Simulation summary

r2SCAN gives ZrNiCuSi2 (space group I-4m2) an electron-phonon resistivity at 300 K of 12.3 μΩ·cm.